Calculated properties

[rev-vdW-DF2] Al(CH3)F2(ads) → AlF2(ads) + CH3(ads) on mixed-terminated (Al/Ni) NiAl(110) (remark: this method puts whole depositions too far uphill): reaction energy (each species adsorbed separately) = 0.65 eV
[rev-vdW-DF2] the reaction CH2CH* + O* → C2H2* + OH* on Co(0001): C-H distance in the transition state (breaking bond) = 1.44 Å, H-O distance in the transition state (forming bond) = 1.29 Å, magnitude of the transition state's imaginary frequency (rigid slab) = 1514 cm-1, net Bader charge on the adsorbate in the transition state = -1.33 e, zero-point correction to the forward barrier = -0.14 eV